First-principles data

Sr3Y(BO3)3 [#148]
functional: DFT-HSE06
calculated least direct gap: 6.27 eV
calculated band gap with spin-orbit coupling: 6.26 eV
density: 4.16 g/cm³
energy above competing phases: 9 meV/atom